Q: What does PBEsol give for a single Cu adatom on two layers of pseudomorphic Cu on Pt(111) (remark: not checked against measurements; it's partly embedded in the top layer; the added element's arrangement is assumed)?
A: The surface exchange barrier is 0.114 eV.

Task: estimate the PBEsol result for a single Mo adatom on Cu(111) with Mn in a quarter of its top layer (remark: not checked against measurements; functionals disagree on its spin; the added element's arrangement is assumed).
Answer: surface exchange barrier 1.400 eV